Computed values

[r2SCAN + SOC] CsLiHg2Cl6 in R-3: VB spin splitting = 0.00 meV, VB spin-splitting coefficient α = 0.00 eV Å, conduction-band spin splitting = 0.00 meV, CB spin-splitting coefficient α = 0.00 eV Å
[r2SCAN + SOC] C7H9CuIN in C2/c: VB spin splitting = 0.00 meV, VB spin-splitting coefficient α = 0.00 eV Å, conduction-band spin splitting = 0.00 meV, CB spin-splitting coefficient α = 0.00 eV Å
[r2SCAN + SOC] C3H10Cl5Hg2N in P-1: VB spin splitting = 0.00 meV, VB spin-splitting coefficient α = 0.00 eV Å, conduction-band spin splitting = 0.00 meV, CB spin-splitting coefficient α = 0.00 eV Å
[r2SCAN + SOC] Na3I2Cl in Immm: VB spin splitting = 0.00 meV, VB spin-splitting coefficient α = 0.00 eV Å, conduction-band spin splitting = 0.00 meV, CB spin-splitting coefficient α = 0.00 eV Å